Within rev-vdW-DF2, the band of the Hf-N stretch of N bonded to two C and Hf (mixed with the rock of CH3 bonded to N; the 2nd highest in wavenumber of 3 such; one mode per cell) at the reacting site after the step O-H* + Hf(NEtMe)4 → O-Hf(NEtMe)3* + HNEtMe on low-cristobalite SiO2(101) (single-silanol coverage: 4.9 nm⁻²) (1.6 nm² supercell) (remark: the product may have lower forms) is found to have a mean length of the stretching bonds of 2.043 Å.